Simulation summary

Crystal  Space group  Functional  Remark  Bulk modulus [GPa]
intermetallic Ti3Fe4Sn  P4/mmm, tetragonal  SevenNet-l3i5 (machine-learned potential)  -  205
intermetallic LaCuAl  P-6m2, hexagonal  SevenNet-0 (machine-learned potential)  -  54
Cu2FeAl  Fm-3m  PET-OMat-S (machine-learned potential)  not the ground state  122
intermetallic TiMoPt4  Pmmm, orthorhombic  MACE-MPA-0 (machine-learned potential)  -  244